## cubic palladium copper boride Pd₆Cu₂B [Fm3̄m, no. 225]
OFR2 results
D(E) averaged from about 0.2 eV below to about 0.2 eV above E_F: 0.590 states/eV per atom

## orthorhombic niobium titanium selenide NbTiSe₄ [Cmmm, no. 65]
GGA-PBEsol results
D(E) averaged from about 0.2 eV below to about 0.2 eV above E_F: 0.532 states/eV per atom

## orthorhombic Al-Mo compound AlMo₅ [Cmmm, no. 65]
GGA-PBEsol results
D(E) averaged from about 0.2 eV below to about 0.2 eV above E_F: 0.800 states/eV per atom
shear modulus (VRH average): 95.24 GPa
Young's modulus E in the Hill approximation: 252.2 GPa
Poisson's ratio (Voigt–Reuss–Hill average): 0.324
longitudinal sound velocity v_l (polycrystalline): 6.292 km s⁻¹
S-wave velocity of the polycrystalline material: 3.209 km s⁻¹

## orthorhombic Pt-Pd compound PtPd₇ [Cmmm, no. 65], [001] axis strained uniaxially by +3%
r²SCAN results
D(E) averaged from about 0.2 eV below to about 0.2 eV above E_F: 2.000 states/eV per atom
strain-induced change in total energy: 3.326 meV/atom
tension-positive uniaxial stress: 2.623 GPa